Calculated properties

one V atom on free-standing monolayer 1H-WSe2 with a vacancy of one W and three of its Se neighbours (cut from the upper face) by rev-vdW-DF2 on r²SCAN+rVV10 geometries (remark: the same calculation in r2SCAN+rVV10 missed its lab check) -> adsorption energy at the most stable site, relative to the isolated atom (positive = bound) 6.45 eV, energy relative to an adatom on the pristine sheet at its deepest site -4.68 eV
interstitial O near the interface of orthorhombic Hf0.5Zr0.5O2(100) on amorphous SiO2, 0.5 Å into the amorphous SiO2 from interface 2, bonded to 1 O + 1 Zr at charge 0, bonded to 1 Hf + 1 Si + 1 Zr at charge -2 by DFT-r2SCAN (remark: one site in one model; shallow levels aren't counted; the defect moves or rebonds away from this site) -> preferred charge state with E_F at the top of the valence band of orthorhombic Hf0.5Zr0.5O2 0.00 e, favored charge state at E_F = E_C of orthorhombic Hf0.5Zr0.5O2 -2 e